First-principles data

formula	space group	functional	remark	highest zone-center phonon [cm-1]
Cs<sub>4</sub>Ag<sub>2</sub>AsBi	Amm2, orthorhombic	MACE-MPA-0+D3(BJ) (machine-learned potential)	without LO-TO splitting	202